Computed values

- La$_2$CuZnN (P4/mmm): r²SCAN average volume per atom 20.8 Å3/atom
- MoRu (Pmma): r²SCAN average volume per atom 14.6 Å3/atom
- SrWF6 (P312): PET-OMat-S (machine-learned potential) average volume per atom 18.2 Å3/atom
- GaSF (R3m), P = 4 GPa: HSE06+D3 average volume per atom 17.6 Å3/atom
- Cs2PtCl2Br2 (Pmm2, orthorhombic): PET-OMAD-S (machine-learned potential) average volume per atom 38.0 Å3/atom
- sodium tetrachlorozincate (Cmmm): WC average volume per atom 23.8 Å3/atom
- CdBe$_5$S$_5$Se (P3m1): PET-OMAD-S (machine-learned potential) average volume per atom 16.2 Å3/atom
- Pd$_3$TeS$_3$Se$_2$ (P3m1): HSE06+D3(BJ) average volume per atom 17.8 Å3/atom